Simulation summary

SrLa₂Se₄ in I4̄2d by r2SCAN+rVV10 → quadrupole coupling size (La) 31.1 MHz, highest NQR line (La) 6.47 MHz, field gradient Vzz (Se) -3.26 ×10²¹ V/m², field gradient's asymmetry (Se) 0.74
Ba₂Mg₁₅Al₂ in R3̄m by r²SCAN → quadrupole coupling size (Al) 4.43 MHz, highest NQR line (Al) 1.33 MHz